First-principles data

Cu2CdSnSe3S (Cm, no. 8)
functional: r2SCAN + spin-orbit coupling
r2SCAN gap with the coupling: 0.00 eV

Mg(HF)2(AsF6)2 (P-1, no. 2)
functional: r2SCAN + spin-orbit coupling
r2SCAN gap with the coupling: 6.35 eV

double perovskite Sr2AlSbO6
functional: r2SCAN + spin-orbit coupling
r2SCAN gap with the coupling: 3.14 eV

K3TiCl7 (Cm, no. 8)
functional: r2SCAN + spin-orbit coupling
r2SCAN gap with the coupling: 2.15 eV